amorphous MoO3 with 4.1 OH per nm² (a model of molybdenum's native oxide), carrying the product of Mo(MeCp)(CO)2(NO) → Mo(MeCp)(CO)(NO)* + CO, reaction Mo(MeCp)(CO)(NO)* + H2 → MoH(CO)(NO)* + MeCpH, 1.46 nm² surface unit cell; r2SCAN+rVV10 (remark: its electronic state is in doubt; one patch of a glass that a learned potential made; the precursor's own reaction is doubtful); length of the new Mo-H bond in the product 1.71 Å
amorphous TiO2 with 4.1 OH per nm², carrying the product of O-H* + Mo(cht)(CO)3 → O-Mo(CO)3(cht·H)*, reaction Mo(CO)3(cht·H)* + H2 → Mo(CO)2(cht·H)(H2)* + CO, 1.46 nm² cell; r2SCAN+rVV10 (remark: one patch of a glass that a learned potential made); length of the new Mo-H bond in the product 1.95 Å
methylated amorphous SiO2 (a model of SiOCH), with 2.8 Si-CH3 and 1.4 OH per nm², carrying the product of O-H* + Mo(MeCp)(CO)2(NO) → O-Mo(CO)2(NO)* + MeCpH, reaction Mo(CO)2(NO)* + H2 → Mo(CO)(NO)(H2)* + CO, 1.45 nm² surface unit cell; r2SCAN+rVV10 (remark: one patch of a glass that a learned potential made; the slab may have a lower form); length of the new Mo-H bond in the product 1.75 Å
amorphous Si3N4 with 4.3 NH2 and 4.3 NH per nm², carrying the product of N-H* + MoO2(acac)2 → N-MoO2(acac)* + Hacac, reaction MoO2(acac)* + H2 → MoHO2* + Hacac, 2.33 nm² surface unit cell; r2SCAN+rVV10 (remark: its edge-sharing tetrahedra may be unusually reactive; one patch of a glass that a learned potential made; the precursor's own reaction is doubtful; the reference surface relaxed to a lower form; the slab has a lower form); length of the new Mo-H bond in the product 1.73 Å
wurtzite CoO(0001) with 5.7 bridging OH per nm² (a model of cobalt's native oxide), carrying the product of Mo(CO)6 → Mo(CO)5* + CO, reaction Mo(CO)5* + H2 → Mo(CO)4(H2)* + CO, 1.40 nm² surface unit cell; r2SCAN+rVV10; length of the new Mo-H bond in the product 2.02 Å
disordered RuO2 layer on Ru(0001), with 3.8 OH per nm² (a model of ruthenium's native oxide), carrying the product of O-H* + MoOCl4 → O-MoOCl3* + HCl, reaction MoOCl3* + H2 → MoHOCl2* + HCl, 1.57 nm² surface unit cell; r2SCAN+rVV10 (remark: one patch of a glass that a learned potential made); length of the new Mo-H bond in the product 1.70 Å
amorphous Al2O3 with 7.2 OH per nm², carrying the product of O-H* + Mo(PhEt)2 → O-Mo(PhEt)(PhEt·H)*, reaction Mo(PhEt)(PhEt·H)* + H2 → MoH(PhEt)* + PhEt·H2, 2.22 nm² cell; r2SCAN+rVV10 (remark: one patch of a glass that a learned potential made; the slab has a lower form); length of the new Mo-H bond in the product 1.70 Å